Simulation summary

compound & case & method & remark & d$_{min}$(C-Ru) [Å] & average Bader charge of the C solute atoms [e] & average Voronoi volume per C solute atom [Å3] \\
\hline
hcp-Ru asymmetric 86° (8 $\bar{9}$ 1 5)/(4 $\bar{3}$ $\bar{1}$ $\bar{1}$5) grain boundary with C impurities & lowest-energy configuration from the search, coverage 3.86 nm⁻² & r2SCAN & the solute changed the boundary's structure & 2.01 & -0.83 & 10.5 \\